Simulation summary

Formula  Case  Functional  Remark  Lower bound on log10(r_uptake on Ru(0001) / r_uptake on ZrO2) at 150 °C  Upper limit of the common logarithm of the uptake rate on Ru(0001) divided by that on ZrO2, 150 °C
bare Ru(0001) vs. monoclinic ZrO2(-111) hydroxylated to 4.5 nm⁻² bridging OH  initial uptake of tricarbonyl(trimethylenemethane)ruthenium after the inhibitor aniline (100 Pa; a full layer wherever it stays), at 10 Pa precursor  transition-state theory on optB88-vdW//r2SCAN+rVV10 (no better than guessing on published processes)  r2SCAN+rVV10 missed its lab check on sticking probabilities; first steps on ideal surfaces, not a film's selectivity; the limits are for a further step that takes 1 s or no time; this approach missed its lab check on selectivity; uptake on Ru(0001) may be too high  13.5  16.3